Computed values

metathesis reaction In(CH<sub>3</sub>)<sub>3</sub> + SnCl<sub>4</sub> → In(CH<sub>3</sub>)<sub>2</sub>Cl + Sn(CH<sub>3</sub>)Cl<sub>3</sub> in the gas phase / ωB97X-D3(BJ) / In-Cl distance (new bond in the first product): 2.36 Å / In-Cl Mayer bond order (new bond in the first product): 0.92 / Hirshfeld charge on the In in the first product: 0.62 e / Sn-C distance (new bond in the second product): 2.10 Å / Sn-C Mayer bond order (new bond in the second product): 1.08 / Hirshfeld charge on the Sn in the second product: 0.56 e
intermediate in the gas-phase ligand metathesis In(C<sub>2</sub>H<sub>5</sub>)<sub>2</sub>Cl + Zn(C<sub>2</sub>H<sub>5</sub>)<sub>2</sub> → In(C<sub>2</sub>H<sub>5</sub>)<sub>3</sub> + Zn(C<sub>2</sub>H<sub>5</sub>)Cl, 2S+1 = 1, bonds present: old and new, off-path structure / ωB97X-D3(BJ) / In-Cl distance (bond that the reaction breaks): 2.54 Å / In-Cl Mayer bond order (bond that the reaction breaks): 0.41 / Zn-C distance (bond that the reaction breaks): 2.11 Å / Zn-C Mayer bond order (bond that the reaction breaks): 0.76 / In-C distance (bond that the reaction forms): 2.46 Å / In-C Mayer bond order (bond that the reaction forms): 0.24
the gas-phase insertion InCl3 + GeH2 → In(GeH2Cl)Cl2 / ωB97X-D3(BJ) / In-Cl distance (reacting bond in the first reactant): 2.28 Å / In-Cl Mayer bond order (reacting bond in the first reactant): 1.06 / Hirshfeld charge on the In in the first reactant: 0.67 e